First-principles data

Task: estimate the r2SCAN+rVV10 result for Si(100)-(2×1) with one Cl on each dimer atom and adsorbed HF (coverage 0.85 per nm², intact).
Answer: deformation energy of the surface 0.06 eV, adsorbate deformation energy 0.02 eV, interaction energy of the deformed adsorbate and surface -0.38 eV, nonlocal dispersion contribution to the adsorption energy -0.12 eV, ΔZPE_ads 0.06 eV and largest harmonic wavenumber of the adsorbed species 3665 cm-1